1. bond-breaking step CH₃CH₂OH* → CH₂CH₂OH* + hydrogen adatom on ruthenium (0001) with a preadsorbed PF₃ density of 2.9 nm⁻², slab area 1.02 × 10⁻¹⁴ cm² per cell: RPBE//rev-vdW-DF2 (remark: any barrier to entering the layer is left out) ETS relative to the gas-phase reactant 0.94 eV
2. interstitially incorporated Mg in amorphous Ti₃₅Al₁₅N₅₀, seeded in the largest open-volume sites and relaxed, site-averaged: DFT-r2SCAN (remark: a learned potential made the glass) q_Bader(Mg) at the energy minimum 1.69 e, Bader atomic volume of Mg in the relaxed resting position 5.3 Å3, Mg magnetic moment at the energy minimum 0 μ_B, shortest Mg–X distance (X = any atom), relaxed geometry 2.07 angstrom
3. AlN (P63mc), Be on Al's site at the threading screw (c-type) dislocation, Burgers vector [0001], line along [0001], lowest core structure found, one defect per 10.0 Å of line: HSE06 on r2SCAN geometries (remark: not checked against measurements) equilibrium charge state q at the dislocation core for EF = E_VBM + Eg/2 -1 e, ground-state charge of the defect in bulk material away from the dislocation, EF at the middle of the band gap -1 e, Fermi level above the bulk VBM at which the defect at the core changes between charge states +1 and -1 2.74 eV, bulk defect level (0/-1) above Ev 1.00 eV
4. reaction MoH2Cp2* → MoH2(cyclo[CCHCHCHCH])(Cp)* + H* on Mo(321) precovered with 10.8 NH per nm², slab area 1.67 × 10⁻¹⁴ cm² per cell: harmonic transition-state theory on RPBE//rev-vdW-DF2 (remark: may be too fast, as any rise to the separated fragments isn't counted) log10 of the reactive sticking coefficient at 300 °C, neglecting site blocking by the layer -31.1
5. amorphous In-Ga-O with In:Ga = 1:2, O atom (neighbours Ga at 1.89 Å (which has 5 O), In at 2.11 Å (5 O), In at 2.14 Å (5 O), In at 2.36 Å (6 O)), pristine, quenched model 4: r2SCAN ΔSCF (remark: not checked against measurements; a learned potential made the glass) oxygen 1s core-level binding energy minus its mean value in the film without defects -0.11 eV
6. amorphous In-Ga-Zn oxide (In:Ga:Zn = 5:1:6), In atom (bonded to 6 O at 2.09 to 2.40 Å), defect-free, quenched sample 6: LAK on r2SCAN geometries (remark: such values missed their lab check, which had only other elements; a learned potential made the glass) QCC C_Q for In-115 -156 MHz
7. amorphous SiO₂ with surface densities of 2.1 OSi(CH3)3 and 2.1 OH per nm², surface C atom (bonded to 3 H, and to C of the adsorbate; 0.1 Å below the adsorbate-free surface's top heavy atom) beside reacted acetylacetone (enol) (turned into C6H11O2 (with CH3 from the slab, on Si)), coverage = 0.69/nm2: r2SCAN on r2SCAN+rVV10 geometries (remark: one small patch, and a learned potential made the glass; the surface is metastable, as it has a lower form; other products may be lower) C Bader charge (ground state) 0.01 e, Bader charge on core-ionised C, counting the hole's positive charge -1.08 e
8. atomic N on fluorinated rutile-type GeO₂(110) bearing 5.6 atop and 5.6 bridge-bonded F per nm², adsorbate loading of 0.93 per nm²: ωB97M-V//r2SCAN+rVV10 (remark: not checked against measurements; depends on the slab's thickness; at best metastable, as a reacted form is lower in r2SCAN+rVV10) adsorption energy, defined as E(adsorbate/surface) − E(surface) − E(free adsorbate) -0.08 eV, ΔE_ads relative to ½ N₂(g) 4.93 eV
9. bare (110) surface of GaAs, etch step *AsH + HF(g) → F (on 1 Ga) + *AsH-H (HF splitting its H-F bond; once the site has reacted with 1 HF), simulation box with 1.35 nm² in-plane area: HSE06-D3(BJ)//r2SCAN+rVV10 (remark: not checked against measurements; other bonds change too) E_product,min − E_reactants for the same dissociation, product bonding not necessarily as written 0.15 eV
10. amorphous Ga-Zn oxide (Ga:Zn = 1:1), O atom (bonded to 1 Ga and 2 Zn; 3.94 Å from the defect) at an O vacancy holding one H (charge -1; as H on metal; the missing O was bonded to 2 Ga and 1 Zn; nearest metals Zn at 1.7 Å, Ga at 1.9 Å, Zn at 2.5 Å, Zn at 3.0 Å and Ga at 3.1 Å): DFT-r2SCAN (remark: not checked against measurements; a learned potential made the glass; metals trap two of the electrons; includes a lasting rearrangement of the glass; without the cell's charged background, about 0.2 eV higher per unit of positive charge; with the core hole its sign may differ) O 1s XPS binding energy shift (initial-state approximation) referenced to the mean of all O sites in the defect-free film 0.14 eV, initial-state contribution to the O 1s binding energy shift, referenced to the same atom with no defect present 0.15 eV
11. reaction Al(CH3CH(CH2)CH3)2(iPr-amd)* → Al(CH3CH(CH2)CH3)2* + iPr-amd* on Al/Cu-terminated η2-CuAl(001) (axes b < c < a), iPr-amd: N,N'-diisopropylacetamidinate: r2SCAN+rVV10//rev-vdW-DF2 (remark: this method puts whole depositions too far uphill) reaction energy with each species adsorbed separately -0.65 eV
12. TaTiN₂ (I4₁/amd), vacancy-mediated platinum diffusion, ordered-alloy cell, substitutional defect at N as a complex with a N monovacancy: PBEsol on r2SCAN geometries (remark: not checked against measurements; activation energies built on it missed their lab check) activation energy for migration in the [010] direction 2.94 eV, upper bound on the barrier to 3D long-range migration, Em 3.01 eV, energy of the highest solute–vacancy exchange transition state above the lowest-energy solute–vacancy pair 1.99 eV
13. bare Ag(111), ordered monolayer of the thiol C11H24OS (R-SH → RS* + ½ H2, R = 11-hydroxyundecyl), 5.56 molecules per nm², 2 per cell: rev-vdW-DF2 (remark: not checked against measurements) WF of the uncoated surface 4.77 eV
14. H-covered Ge(111) with one adatom bound to each topmost Ge, etch step (*Ge)SiH2Cl + HF(g) → *GeH + SiH2ClF(g) (HF breaking the last Si-Ge back bond), simulation box with 1.25 nm² in-plane area: r2SCAN+rVV10 Si-F distance at the transition state (a bond that the reaction forms) 1.92 Å, Ge-H distance at the transition state (a bond that the reaction forms) 1.84 Å, scissile F–H bond length in the transition structure 1.19 angstrom, scissile Si–Ge bond length in the transition structure 2.66 angstrom, ν_imag(TS) (lower bound) 953 cm⁻¹
15. HfZrO4 (Pc), La on Hf's site next to W on Hf's site, polar orthorhombic phase, Hf and Zr in alternate (001) planes, charge +1, atom: W with 7 O at 1.81 to 2.23 Å, part of the defect: r2SCAN ΔSCF (remark: such values missed their lab check, which had only other elements) ΔEB(W 4f) relative to W_Hf (q = +2) -0.17 eV, W 4f BE shift due to initial-state effects, relative to the W-on-Hf defect at q = +2 -0.20 eV, W 4f XPS shift due to final-state effects (referenced to tungsten substituting for hafnium in the +2 charge state) 0.03 eV
16. outward diffusion of N at the Al/Ru-terminated RuAl(110) surface, the most weakly bound atom of an adsorbed layer of 5.3 N atoms/nm² (4 per cell), with the others left on the surface, from its most stable site up to 2.15 Å deep to that on the surface: RPBE on rescaled rev-vdW-DF2 geometries (remark: not checked against measurements) overall energy barrier without zero-point correction 0.28 eV
17. amorphous In-Ga-Zn oxide (In:Ga:Zn = 5:1:3), O atom (bonded to 4 In; 2.70 Å from the defect) (the higher in coupling of 2 such) at an O vacancy holding one H (charge -1; as H on metal; the missing O was bonded to 4 In; nearest metals In at 1.8 Å, In at 1.9 Å, In at 2.1 Å, In at 2.8 Å and Ga at 3.7 Å): LAK on r2SCAN geometries (remark: such values missed their lab check; a learned potential made the glass; it may ionize in a larger cell; metals trap two of the electrons, and in HSE06 such forms are almost never as stable as charge +1) nuclear quadrupole coupling constant C_Q of ¹⁷O -2.26 MHz
18. MgZnO₂, Pmc2₁ phase, with 6.25% of Zn replaced by Ce (1.3 × 10^21 cm^-3), ordered alloy phase, periodic dopants in the neutral charge state, undoped r2SCAN lattice vectors, spin-orbit effects omitted: DFT-r2SCAN (remark: not checked against measurements; dopant states pin the Fermi level, so the carrier count is an estimate) total magnetic moment per dopant 1.01 μ_B, magnetic moment of the cerium atom 0.89 μ_B, magnetic moment on the neighbours of Ce -0.03 μ_B
19. TiAl3 (I4/mmm), K on Ti's site: DFT-r2SCAN (remark: not checked against measurements) solution energy of K relative to bulk K and bulk Ti 5.54 eV
20. ZrCl₄ on GaN(0001) whose topmost Ga atoms carry H at 75% occupancy, associative (non-dissociative) adsorption at 0.95 nm⁻²: r2SCAN+rVV10 (remark: not checked against measurements; the slab has an unscreened polarization field; a bond of the surface opens) adsorption energy, defined as E(adsorbate/surface) − E(surface) − E(free adsorbate) -2.18 eV
21. AlInP₂ (P4̄m2), point defect W(In), dopant-favourable growth limit, (Δμ_W, Δμ_In) = (-0.09, 0) eV with respect to the elements: r2SCAN with HSE06 band edges (remark: the defect may not keep this charge in a larger cell; not checked against measurements) formation energy E_f of the defect with charge +3 for a Fermi level at the top of the valence band 1.89 eV
22. step CHCC* → CH* + C2* on the θ phase of CuAl₂, (101) facet, Al/Cu-terminated: harmonic transition-state theory on optB88-vdW//rev-vdW-DF2 (remark: the same calculation in rev-vdW-DF2 missed its lab check on barriers; the surface itself rearranges) log10 of the rate constant of the forward reaction in s⁻¹ at 200 °C -1.2, log10 of the rate constant of the forward reaction in s⁻¹ at 300 °C 1.2, log10 of the rate constant of the forward reaction in s⁻¹ at 400 °C 3.0, base-10 logarithm of the per-site reverse rate constant in s⁻¹ at 300 °C and unit coverages 8.4
23. Si-H bond scission in Si(SiH₃)F₂-H by OH⁻ and N(CH₃)₄⁺ in aqueous solution (model of silicon), associative reaction path, 1 M etchant as a preformed complex, 3 added explicit waters: PBE0-D3(BJ)/SMD//B3LYP-D4 (remark: this method missed its lab check; another path, with a much lower barrier, may be taken instead) ΔG‡ at 25 °C (maximum rise in G from the reactants or any prior minimum) 56.0 kJ/mol, common logarithm of the transition-state theory (TST) rate per bond per second with 1 molar pre-associated etchant at 25 °C 3.0
24. TaN (P6̄2m), dissolved In, Δμi ≤ 0 and vacancy E_f ≥ 0 as the only bounds on the rich limits, no limits from other compounds: optB86b-vdW on r2SCAN geometries (remark: not checked against measurements; may not be converged with the cell's size; this route is in doubt) equilibrium interstitial diffusion activation energy Q in the Ta-rich limit, measured from its lowest-energy site 10.15 eV, equilibrium interstitial diffusion activation energy Q in the N-rich limit, measured from its lowest-energy site 12.83 eV